First-principles data

hexagonal SmPdZn (space group P-62m, no. 189) by DFT (r2SCAN) → density 8.81 g/cm³, energy above competing phases 10 meV/atom, states at Fermi level 0.65 per eV per atom
half-Heusler MgCuBi (space group F-43m) by DFT (r2SCAN) → density 7.66 g/cm³, energy above competing phases 29 meV/atom, cohesive energy 2.78 eV/atom, states at Fermi level 0.15 per eV per atom
orthorhombic PuMgNi (space group Cmcm, no. 63) by DFT (r2SCAN) → density 8.59 g/cm³, energy above competing phases 45 meV/atom, cohesive energy 3.34 eV/atom, states at Fermi level 1.24 per eV per atom
rhombohedral Sr6YSc(BO3)6 (space group R-3, no. 148) by DFT (r2SCAN) → density 4.19 g/cm³, energy above competing phases -9 meV/atom, cohesive energy 6.54 eV/atom
monoclinic Rb3GaTe3 (space group C2/m, no. 12) by DFT (r2SCAN) → density 3.85 g/cm³, energy above competing phases 6 meV/atom, cohesive energy 2.76 eV/atom
tetragonal ErNiSb2 (space group P4/nmm, no. 129) by DFT (r2SCAN) → density 8.97 g/cm³, energy above competing phases 74 meV/atom, states at Fermi level 0.56 per eV per atom
monoclinic Y2Be2SiO7 (space group P2_1, no. 4) by DFT (r2SCAN) → density 4.36 g/cm³, energy above competing phases 61 meV/atom, cohesive energy 6.75 eV/atom [experiment: Y2Be2SiO7 (P-421m): density 4280 kg/m³, or 4.28 g/cm³]
cubic Ca26HgS27 (space group Fm-3m, no. 225) by DFT (r2SCAN) → density 2.81 g/cm³, cohesive energy 4.85 eV/atom
cubic Dy6Ni16Si7 (space group Fm-3m, no. 225) by DFT (r2SCAN) → density 8.42 g/cm³, energy above competing phases 209 meV/atom, states at Fermi level 0.56 per eV per atom
Cs2LiYF6 (space group Fm-3m) by DFT (r2SCAN) → density 4.64 g/cm³, energy above competing phases 26 meV/atom, cohesive energy 4.82 eV/atom
cubic BaPb3 (space group Pm-3m, no. 221) by DFT (PBE) → density 9.25 g/cm³, energy above competing phases 10 meV/atom, cohesive energy 3.05 eV/atom, states at Fermi level 0.26 per eV per atom [experiment: BaPb3 (Mg3In type, R-3m): density 9.62 g/cm³ (single crystal, X-ray density, single-crystal X-ray diffraction)]
orthorhombic Ba2IrGa (space group Pmmn, no. 59) by DFT (r2SCAN) → density 6.95 g/cm³, cohesive energy 3.93 eV/atom, states at Fermi level 0.451 per eV per atom